Calculated properties

[r2SCAN] Pt2AuZn7 (P3m1), 197Au Mössbauer spectrum: QS(Au) = 1.50 mm/s, principal component of the electric field gradient at the gold site = 14.1 ×10²¹ V/m², asymmetry parameter of the electric field gradient at Au = 0.00
[r2SCAN] Sm2Pd2Pb (P4/mbm): ΔE_hull = 0.0 meV per atom, formation energy with SOC = -0.887 eV per atom
[r2SCAN] Cs3OsO5 (Cmcm), 189Os Mössbauer spectrum: osmium nuclear quadrupole coupling e²Qq = -38.08 mm/s, principal component of the electric field gradient at the osmium site = -53.5 ×10²¹ V/m², asymmetry parameter of the electric field gradient at Os = 0.51
[r2SCAN+rVV10] LaAuTe2 (P-42_1m): size of the Au NMR quadrupolar coupling CQ = 103 MHz, highest zero-field quadrupole resonance frequency of the Au nuclei = 51.3 MHz
[r2SCAN+rVV10] RbPuAu2Sb2 (P-3m1), 197Au Mössbauer spectrum: QS(Au) = 3.95 mm/s, principal component of the electric field gradient at the gold site = 37.2 ×10²¹ V/m², asymmetry parameter of the electric field gradient at Au = 0.02
[r2SCAN] CaYAu2 (P4/mmm), 197Au Mössbauer spectrum: QS(Au) = -0.22 mm/s, principal component of the electric field gradient at the gold site = -2.04 ×10²¹ V/m², asymmetry parameter of the electric field gradient at Au = 0.00
[r2SCAN] Ca2Au6Ga (P-3m1): principal component of the electric field gradient at the gold site = -11.4 ×10²¹ V/m², asymmetry parameter of the electric field gradient at Au = 0.44
[r2SCAN + spin-orbit coupling] Al5P3S3 (Pmm2): intrinsic a-axis thermopower at 900 K = -261 uV/K, intrinsic Seebeck coefficient along the b axis at 900 K = -1214 uV/K, intrinsic Seebeck coefficient along the c axis at 900 K = -1228 uV/K